Computed values

compound	case	method	remark	result
Al at the Cu(111)/TaN(0001) coincidence interface with N-terminated WC-type TaN	Γ = 1/0.66 atoms/nm², 4:3 interface supercell, twisted by 30°, TaN lattice strained -0.6% and -0.6%	r²SCAN	not checked against measurements; an idealized interface, with no sites tried inside the TaN; the fracture surfaces are metastable	ΔE_seg^s, bulk Cu substitutional site → TaN fracture surface (negative if segregation is favored) -1.22 eV
Pd at the coincidence interface of Cu(111) with Ru(0001)	one solute atom per 0.72 nm², matched at 13:12 surface cells, rotated by 16.1°, Ru strained by -2.7% and -2.7%	r²SCAN	not checked against measurements; an idealized interface, with no sites tried inside the Ru; the conductor would break within itself first	free-surface segregation energy E_seg (substitutional site in bulk Cu → Ru fracture surface, negative if bound) 0.68 eV
Al at the Σ7 (321)[-111] symmetric tilt grain boundary in fcc Cu	one solute atom per 0.96 nm²	r²SCAN	not checked against measurements	solute energy at the most stable free-surface site on either side of the fracture, relative to substitutional solution in bulk Cu (negative = segregates) -0.13 eV
Sn at the Cu(111)/3C-SiC(111) coincidence interface with Si-terminated SiC	Γ = 1/0.72 atoms/nm², 13:9 interface supercell, twisted by 13.9°, SiC lattice strained -1.4% and -1.4%	r²SCAN	not checked against measurements; an idealized interface, with no sites tried inside the SiC; the conductor would break within itself first; includes a transfer of charge that parted faces wouldn't have	ΔE_seg^s, bulk Cu substitutional site → SiC fracture surface (negative if segregation is favored) -1.96 eV
Si-doped Cu(111)/bilayer graphene coincidence interface	area per solute 0.66 nm², commensurate at 12:13 surface cells, twist angle of 16.1°, in-plane strains of -1.5% and -1.5% in the graphene	r²SCAN+rVV10	not checked against measurements; an idealized interface, with no sites tried inside the graphene	free-surface segregation energy from a substitutional site in bulk Cu (negative if bound) (solute on the graphene fracture surface) 4.67 eV
magnesium at the coincidence-lattice interface between the (111) face of Cu and the (0001) face of Ti	1 solute per 0.66 nm², 4:3 surface unit cell match, twist angle 30°, Ti strain -0.6% and -0.6%	r²SCAN	not checked against measurements; an idealized interface, with no sites tried inside the Ti; the conductor would break within itself first	E_seg^FS, solute from a bulk substitutional site in Cu to the Cu fracture surface (negative = binding) -0.60 eV
Ru at the coincidence interface of Cu(111) with β-Si3N4(0001)	one solute atom per 0.50 nm², matched at 9:1 surface cells, rotated by 0°, Si3N4 strained by -0.3% and -0.3%	r²SCAN	not checked against measurements; an idealized interface, with no sites tried inside the Si3N4; the conductor would break within itself first; the fracture surfaces are metastable; includes a transfer of charge that parted faces wouldn't have	ΔE_seg^s, bulk Cu substitutional site → Si3N4 fracture surface (negative if segregation is favored) 0.29 eV
Mn-segregated Cu(001)/TiN(001) coincidence interface	Γ = 1/0.83 atoms/nm², 13:9 interface supercell, twisted by 33.7°, TiN lattice strained 1.5% and 1.5%	r²SCAN	not checked against measurements; an idealized interface, with no sites tried inside the TiN	E_seg^FS, solute from a bulk substitutional site in Cu to the Cu fracture surface (negative = binding) -0.19 eV
interfacial S in the Cu(111)/bcc-Ta(110) coincidence-lattice supercell	1 solute per 0.78 nm², 14:10 surface unit cell match, twist angle 10.2°, Ta strain 3.1% and -2.7%	r²SCAN	not checked against measurements; an idealized interface, with no sites tried inside the Ta; the conductor would break within itself first	E_seg^FS, solute from a bulk substitutional site in Cu to the Cu fracture surface (negative = binding) -2.21 eV
Sn at the coincidence interface of Cu(111) with Ta-terminated trigonal Ta2N(0001)	one solute atom per 0.72 nm², matched at 13:9 surface cells, rotated by 13.9°, Ta2N strained by -1.2% and -1.2%	r²SCAN	not checked against measurements; an idealized interface, with no sites tried inside the Ta2N; the conductor would break within itself first	ΔE_seg^s, bulk Cu substitutional site → Ta2N fracture surface (negative if segregation is favored) -1.61 eV
Ru at the Cu(111)/α-Al2O3(0001) coincidence interface with Al-terminated α-Al2O3	Γ = 1/0.72 atoms/nm², 13:4 interface supercell, twisted by 13.9°, Al2O3 lattice strained -4.2% and -4.2%	r²SCAN	not checked against measurements; an idealized interface, with no sites tried inside the Al2O3; the cell's two interfaces act on each other across the thin layer; the fracture surfaces are metastable	E_seg^FS, solute from a bulk substitutional site in Cu to the Cu fracture surface (negative = binding) -0.25 eV